First-principles data

Q: What does transition-state theory on HSE06-D3(BJ)//r2SCAN+rVV10 give for the reaction HfCl4 → HfCl3* + Cl* at a full inhibitor layer of butyl(dimethylamino)dimethylsilane (bound by SiMe2(nBu)(NMe2) + H* → SiC6H15* + C2H7N; 2.5 per nm²) on amorphous HfO2 film surface with an areal OH density of 6.7/nm² (lateral cell area 1.19 nm², under 10 Pa of gas) (remark: not checked against measurements; from a constrained structure, not a true saddle; one patch of a glass that a learned potential made; the top may be a constrained point on the way into the layer; the top of the way in, as none of the reaction's own was located; with estimated vibrations)?
A: The Arrhenius activation energy of the surface reaction starting from the adsorbed state at 250 °C is 1.13 eV, the log10[k(250 °C)/s⁻¹] for the adsorbed precursor state reacting is 0.0 and the log10 of the reaction probability at 250 °C is -11.4.

Task: estimate the transition-state theory on ωB97M-V//r2SCAN+rVV10 result for the reaction Ru(tmm)(CO)3 → Ru(tmm)(CO)2* + CO (Ru(tmm)(CO)3 = tricarbonyl(trimethylenemethane)ruthenium) at a full inhibitor layer of 1,3-diisopropylimidazol-2-ylidene (bound by IiPr + H* → C9H17N2*; 0.7 per nm²) on amorphous SiO2 with 4.1 OH per nm² (1.45 nm² cell, gas at 10 Pa) (remark: not checked against measurements; an unconfirmed saddle; one patch of a glass that a learned potential made; the slab has a lower form; with estimated vibrations).
Answer: log10[k(250 °C)/s⁻¹] for the adsorbed precursor state reacting -4.3